{"formula": "GaSCl", "sg": "Pnnm", "xc": "r2SCAN+D4", "magnitude of the exchange splitting of the valence band edge [eV]": 0.00}